First-principles data

1. PF3 adsorbed on Ru(0001) precovered with 2.5 I per nm², 1.59 nm² cell: rev-vdW-DF2 (remark: the layer rearranges into a lower form than its reference; the search may have missed a lower arrangement of the layer) shortest P-Ru distance (adsorbate P, surface Ru) 2.19 angstrom, longest F-P bond length in the adsorbate 1.60 angstrom